Simulation summary

Task: estimate the PBEsol0 result for HgCdTe2 (Ima2) (remark: doubtful: it includes the strain energy of another functional's geometry).
Answer: energy relative to the P4̄m2 ordering -0.356 meV/atom